Computed values

We ran DFT-PBEsol on Ca$_2$CdTe$_3$ [Immm] and found that its bulk modulus is 44 GPa.

We ran SevenNet-l3i5 (machine-learned potential) on MgCd$_4$STe$_4$ [I-4m2] and found that its bulk modulus is 37 GPa.